Task: estimate the r2SCAN+rVV10 result for a full inhibitor layer of acetylacetone (enol) (bound by Hacac → C5H7O2* + H*) on clean C54-TiSi2(001) (1.57 nm² cell, 2.6 molecules per nm²) (remark: the slab has a lower form).
Answer: maximum pinhole diameter after loss of the most weakly bound molecule 4.6 Å, van der Waals surface coverage 0.85, largest opening diameter 1.7 Å and mean h_top of the molecules, measured from the surface 5.0 Å

Task: estimate the transition-state theory on optB88-vdW//r2SCAN+rVV10 result for HfCl4 adsorbed on a full inhibitor layer of (dimethylamino)trimethylsilane (bound by SiMe3(NMe2) → SiC5H14N* + ½ H2; 1.9 per nm²), less one molecule per cell, on bare ruthenium(0001) (1.57 nm² cell, gas at 10 Pa) (remark: not checked against measurements; with estimated vibrations).
Answer: log10(equilibrium coverage) of the molecularly adsorbed species at 250 °C, as a fraction of sites and with reactions neglected 0.0

Task: estimate the r²SCAN result for B on Al's site next to Be on Al's site in wurtzite AlN (P63mc) (charge -1, C1 symmetry, atom: the defect's B, with 4 N as neighbours).
Answer: largest principal self-force constant with all other atoms frozen 17.7 eV/Å², intermediate principal value of the onsite force-constant tensor Φii (all other atoms clamped) 15.1 eV/Å² and on-site force constant along the softest direction (all other atoms fixed) 12.6 eV/Å²

Task: estimate the PBEsol result for Be3Ta (R-3m, rhombohedral) (r2SCAN structure).
Answer: a-axis ρ₀λ figure of merit in the constant-mean-free-path approximation 17.5 ×10⁻¹⁶ Ω m², ρ₀λ product along c (constant mean free path approximation) 21.3 ×10⁻¹⁶ Ω m² and ρλ product (constant mean free path, from the direction-averaged conductivity) 18.7 ×10⁻¹⁶ Ω m²

Task: estimate the transition-state theory on HSE06-D3(BJ)//r2SCAN+rVV10 result for the reaction O-H* + MoCl5 → O-MoCl4* + HCl on methylated a-SiO2 representing SiOCH, with surface densities of 2.8 nm⁻² for Si-CH3 and 1.4 nm⁻² for OH (1.45 nm² cell, gas at 10 Pa) (remark: not checked against measurements; one patch of a glass that a learned potential made; the slab may have a lower form).
Answer: Arrhenius activation energy for desorption of the gaseous product at 250 °C 0.24 eV and log10(k_des/s⁻¹) of the gaseous product at 250 °C 11.7

Q: What does DD-RSH-CAM give for Si replacing Ge (Si_Ge) in rutile GeO2 (P4_2/mnm, tetragonal)?
A: The max. stable charge state q is 2 e and the lowest value of q among the stable charge states is 0.00 e.

Q: What does harmonic transition-state theory on r2SCAN+rVV10//rev-vdW-DF2 give for the reaction CH3N(CH)CH3* → CH3N(C)CH3* + H* on W(110) (remark: the same calculation in rev-vdW-DF2 missed its lab check on barriers)?
A: The log10 of the rate constant of the forward reaction in s⁻¹ at 200 °C is 10.1, the log10 of the rate constant of the forward reaction in s⁻¹ at 300 °C is 10.7, the log10 of the rate constant of the forward reaction in s⁻¹ at 400 °C is 11.1 and the 300 °C reverse rate constant per site at unit coverages, log10(k/s⁻¹) is 3.6.

Q: What does transition-state theory on optB88-vdW//r2SCAN+rVV10 give for the reaction [C2H3O2]* + Mo(NMe2)4 → NMe2* + [C2H3O2]Mo(NMe2)3 (Mo(NMe2)4 = tetrakis(dimethylamido)molybdenum) at a full inhibitor layer of acetic acid (bound by AcOH + NH2* → C2H3O2* + NH3; 4.3 per nm²), less one molecule per cell, on amorphous Si3N4 with 4.3 NH2 and 4.3 NH per nm² (1.16 nm² cell, gas at 10 Pa) (remark: not checked against measurements; an unconfirmed saddle; its edge-sharing tetrahedra may be unusually reactive; one patch of a glass that a learned potential made; the slab has a lower form; with estimated vibrations)?
A: The log10 of the net rate per site in s⁻¹ at 150 °C, ignoring competing reactions is -20.7, the log10 of the net rate per site in s⁻¹ at 250 °C, ignoring competing reactions is -17.7 and the log10 of the net rate per site in s⁻¹ at 350 °C, ignoring competing reactions is -15.6.